Simulation summary

Within r2SCAN+rVV10, amorphous Si60H40 at 2.001 g/cm³ (remark: a learned potential made the glass) is found to have a modulus of elasticity of 69.7 GPa, a mean coordination of 3.98, an average distance between bonded atoms of 2.333 Å, a formation energy E_f of 0.196 eV atom⁻¹ and a P of 3.0 GPa. amorphous As₂₀Te₈₀ was studied in r2SCAN+rVV10 (remark: a learned potential made the glass), where its modulus of elasticity equals 19.2 GPa, its mean coordination equals 2.37, its average distance between bonded atoms equals 2.760 Å and its formation energy E_f equals 0.125 eV atom⁻¹. Within r2SCAN+rVV10, amorphous B₁₁C₄₀H₄₉ (density 1.324 g/cm³) (remark: a learned potential made the glass) is found to have a modulus of elasticity of 37.5 GPa, a mean coordination of 3.50, an average distance between bonded atoms of 1.529 Å, a formation energy E_f of 0.0381 eV atom⁻¹ and a P of 0.70 GPa. amorphous C34Si30N19H17 at 2.119 g/cm³ was studied in r2SCAN+rVV10 (remark: a learned potential made the glass), where its modulus of elasticity equals 125 GPa, its mean coordination equals 3.42, its average distance between bonded atoms equals 1.767 Å, its formation energy E_f equals -0.101 eV atom⁻¹ and its P equals -2.0 GPa. amorphous Si₂₀B₂₉N₂₁H₃₀ (density 1.978 g/cm³) was studied in r2SCAN+rVV10 (remark: a learned potential made the glass), where its modulus of elasticity equals 98.0 GPa, its average distance between bonded atoms equals 1.768 Å, its formation energy E_f equals -0.308 eV atom⁻¹ and its P equals 1.2 GPa. Within r2SCAN+rVV10, amorphous N₄₉Si₃₅C₁₆ (density 2.818 g/cm³) (remark: a learned potential made the glass) is found to have a modulus of elasticity of 229 GPa, a mean coordination of 3.31, an average distance between bonded atoms of 1.713 Å, a formation energy E_f of -0.604 eV atom⁻¹ and a P of -1.9 GPa. amorphous Si₄₂N₃₁C₂₇ (density 2.677 g/cm³) was studied in r2SCAN+rVV10 (remark: a learned potential made the glass), where its modulus of elasticity equals 231 GPa, its mean coordination equals 3.48, its average distance between bonded atoms equals 1.804 Å, its formation energy E_f equals -0.351 eV atom⁻¹ and its P equals -7.7 GPa. Within r2SCAN+rVV10, amorphous Si₃₁B₂₃N₁₉H₂₇ (density 2.124 g/cm³) (remark: a learned potential made the glass) is found to have a modulus of elasticity of 108 GPa, an average distance between bonded atoms of 1.883 Å, a formation energy E_f of -0.255 eV atom⁻¹ and a P of 2.2 GPa. amorphous Si₅₈N₄₂ (density 2.717 g/cm³) was studied in r2SCAN+rVV10 (remark: a learned potential made the glass), where its modulus of elasticity equals 193 GPa, its mean coordination equals 3.58, its average distance between bonded atoms equals 1.935 Å, its formation energy E_f equals -0.661 eV atom⁻¹ and its P equals -2.5 GPa. amorphous Si₈₃H₁₁O₆ (density 2.188 g/cm³) was studied in r2SCAN+rVV10 (remark: a learned potential made the glass), where its modulus of elasticity equals 92.5 GPa, its mean coordination equals 3.83, its average distance between bonded atoms equals 2.298 Å, its formation energy E_f equals -0.0168 eV atom⁻¹ and its P equals 0.84 GPa. amorphous H45Si40B15 at 1.785 g/cm³ was studied in r2SCAN+rVV10 (remark: a learned potential made the glass), where its modulus of elasticity equals 62.3 GPa, its mean coordination equals 4.39, its average distance between bonded atoms equals 2.193 Å, its formation energy E_f equals 0.158 eV atom⁻¹ and its P equals 0.85 GPa. Within r2SCAN+rVV10, amorphous B₈₀N₁₀H₁₀ (density 2.234 g/cm³) (remark: a learned potential made the glass) is found to have a modulus of elasticity of 280 GPa, a mean coordination of 5.30, an average distance between bonded atoms of 1.739 Å, a formation energy E_f of 0.00695 eV atom⁻¹ and a P of 1.7 GPa.